We ran r2SCAN meta-GGA on monoclinic MgAg4Sn in C2/m and found that its mean atoms-in-molecules (AIM) basin volume for Mg is 6.2 Å^3, its mean atoms-in-molecules (AIM) basin volume for Ag is 20.5 Å^3 and its mean atoms-in-molecules (AIM) basin volume for Sn is 23.1 Å^3.
We ran r2SCAN meta-GGA on tetragonal VPd6Sn in P4/mmm and found that its mean atoms-in-molecules (AIM) basin volume for V is 10.2 Å^3, its mean atoms-in-molecules (AIM) basin volume for Pd is 16.1 Å^3 and its mean atoms-in-molecules (AIM) basin volume for Sn is 15.4 Å^3.
When rhombohedral YIn2GaBr6 in R3 is calculated with r2SCAN+rVV10, the mean atoms-in-molecules (AIM) basin volume for Y is 14.8 Å^3, the mean atoms-in-molecules (AIM) basin volume for In is 34.1 Å^3, the mean atoms-in-molecules (AIM) basin volume for Ga is 24.1 Å^3 and the mean atoms-in-molecules (AIM) basin volume for Br is 39.2 Å^3.
We ran r2SCAN meta-GGA on LaNi2SnN in Cmcm and found that its mean atoms-in-molecules (AIM) basin volume for La is 19.6 Å^3, its mean atoms-in-molecules (AIM) basin volume for Ni is 14.3 Å^3, its mean atoms-in-molecules (AIM) basin volume for Sn is 21.2 Å^3 and its mean atoms-in-molecules (AIM) basin volume for N is 12.4 Å^3.
When VGe2 in Fddd is calculated with r2SCAN meta-GGA, the mean atoms-in-molecules (AIM) basin volume for V is 10.4 Å^3 and the mean atoms-in-molecules (AIM) basin volume for Ge is 18.3 Å^3.
When orthorhombic ScMgRhIn3 in Pmma is calculated with r2SCAN meta-GGA, the mean atoms-in-molecules (AIM) basin volume for Sc is 13.9 Å^3, the mean atoms-in-molecules (AIM) basin volume for Mg is 6.2 Å^3, the mean atoms-in-molecules (AIM) basin volume for Rh is 24.0 Å^3 and the mean atoms-in-molecules (AIM) basin volume for In is 26.6 Å^3.
We ran r2SCAN+rVV10 on orthorhombic Ba5P2OSe in Cmc21 and found that its mean atoms-in-molecules (AIM) basin volume for Ba is 28.8 Å^3, its mean atoms-in-molecules (AIM) basin volume for P is 42.2 Å^3, its mean atoms-in-molecules (AIM) basin volume for O is 17.6 Å^3 and its mean atoms-in-molecules (AIM) basin volume for Se is 41.8 Å^3.
We ran r2SCAN meta-GGA on triclinic CaMoO3(SeO3) in P-1 and found that its mean atoms-in-molecules (AIM) basin volume for Ca is 11.9 Å^3, its mean atoms-in-molecules (AIM) basin volume for Mo is 9.0 Å^3, its mean atoms-in-molecules (AIM) basin volume for Se is 14.1 Å^3 and its mean atoms-in-molecules (AIM) basin volume for O is 14.0 Å^3.
We ran r2SCAN meta-GGA on hexagonal Mo2Mn3Ni in P63/mmc and found that its mean atoms-in-molecules (AIM) basin volume for Mo is 16.1 Å^3, its mean atoms-in-molecules (AIM) basin volume for Mn is 11.5 Å^3 and its mean atoms-in-molecules (AIM) basin volume for Ni is 12.9 Å^3.
We ran r2SCAN meta-GGA on WFeCo in Imma and found that its mean atoms-in-molecules (AIM) basin volume for W is 15.7 Å^3, its mean atoms-in-molecules (AIM) basin volume for Fe is 10.6 Å^3 and its mean atoms-in-molecules (AIM) basin volume for Co is 11.1 Å^3.
When La2NCl2F in Ibam is calculated with r2SCAN meta-GGA, the mean atoms-in-molecules (AIM) basin volume for La is 20.0 Å^3, the mean atoms-in-molecules (AIM) basin volume for N is 14.2 Å^3, the mean atoms-in-molecules (AIM) basin volume for Cl is 27.7 Å^3 and the mean atoms-in-molecules (AIM) basin volume for F is 12.7 Å^3.
We ran r2SCAN meta-GGA on tetragonal CuAg4Au5 in P4/mmm and found that its mean atoms-in-molecules (AIM) basin volume for Cu is 10.9 Å^3, its mean atoms-in-molecules (AIM) basin volume for Ag is 15.8 Å^3 and its mean atoms-in-molecules (AIM) basin volume for Au is 18.8 Å^3.
When hexagonal Sc3Mg3PtSi2 in P-62m is calculated with r2SCAN meta-GGA, the mean atoms-in-molecules (AIM) basin volume for Sc is 12.5 Å^3, the mean atoms-in-molecules (AIM) basin volume for Mg is 6.1 Å^3, the mean atoms-in-molecules (AIM) basin volume for Pt is 43.7 Å^3 and the mean atoms-in-molecules (AIM) basin volume for Si is 35.2 Å^3.
We ran r2SCAN meta-GGA on Ca2RhSn6 in Amm2 and found that its mean atoms-in-molecules (AIM) basin volume for Ca is 15.3 Å^3, its mean atoms-in-molecules (AIM) basin volume for Rh is 24.6 Å^3 and its mean atoms-in-molecules (AIM) basin volume for Sn is 31.1 Å^3.
We ran r2SCAN meta-GGA on V4SiC2 in Cmcm and found that its mean atoms-in-molecules (AIM) basin volume for V is 9.2 Å^3, its mean atoms-in-molecules (AIM) basin volume for Si is 17.4 Å^3 and its mean atoms-in-molecules (AIM) basin volume for C is 10.8 Å^3.
When tetragonal Fe2ZnAl3 in P4/mmm is calculated with r2SCAN meta-GGA, the mean atoms-in-molecules (AIM) basin volume for Fe is 19.0 Å^3, the mean atoms-in-molecules (AIM) basin volume for Zn is 17.2 Å^3 and the mean atoms-in-molecules (AIM) basin volume for Al is 7.2 Å^3.